Simulation summary

At the hybrid DFT (HSE06) level, Mg₂YBiO₆ in R3, #146 shows a calculated band gap of 3.6 eV.